Computed values

| Crystal | Symmetry | Case | Theory | IP [eV] | lab value |
|---|---|---|---|---|---|
| Cd3MgSTe3 | P3m1, No. 156 | (11-20) facet, 11.1 Å thick film | DFT (r2SCAN) | 5.59 | - |
| Zn2Sc2O5 | P-3m1, No. 164 | (10-10) facet, 8.3 Å thick film | DFT (r2SCAN) | 6.08 | - |
| Al2ScYN4 | R3m, No. 160 | (11-20) facet, 7.8 Å thick film | vdW-DF3-opt1 | 3.80 | - |
| Zn2KCsAs2 | P-3m1, No. 164 | (11-20) facet, 4.2 Å thick film | hybrid DFT (HSE06) | 3.27 | - |
| celestine (SrSO4) | Pnma | (001) surface, 10.3 Å film | HSEsol | 8.22 | - |
| ZnTe | P63mc | (10-10) surface, 11.1 Å film | DFT (r2SCAN) | 5.36 | ZnTe (F-43m): ionisation energy = 5.79 eV |
| GaIn4As2Sb3 | Imm2, No. 44 | (100) facet, 8.9 Å thick film | DFT (r2SCAN) | 4.82 | - |
| GeSi5 | P2/c, No. 13 | (001) facet, film thickness: 12.3 Å, termination: H | DFT (r2SCAN) | 5.14 | - |
| Ca2MnI6 | - | Br substituting for I in a sheet, 1 in 24 | hybrid DFT (HSE06) | 7.09 | - |
| pyrite-type MgTe2 | Pa-3, No. 205 | (110) facet, 9.9 Å thick film | DFT (PBEsol) | 4.94 | - |
| SnPbS2 | C2/m, No. 12 | (010) facet, 4.1 Å thick film | DFT (PBEsol) | 4.75 | - |
| SnMgAt4 | C2/m, No. 12 | two-dimensional crystal, N = 2 layers | HISS+SOC | 5.12 | - |